First-principles data

With PBE, we obtain for the (110) B2 cobalt aluminide surface (space group Pm-3m, #221) (4.0 Å thick film) a mean distance to the closest neighbouring atom of 2.474 angstrom, a slab thickness between the outermost nuclei of 2.220 angstrom and a shortest interatomic distance of 2.474 angstrom.

With r²SCAN, we obtain for the (100) surface of ZrO2 (space group C2/m) (12.6 Å film) a mean distance to the closest neighbouring atom of 2.003 angstrom, a slab thickness between the outermost nuclei of 10.90 angstrom and a shortest interatomic distance of 1.904 angstrom.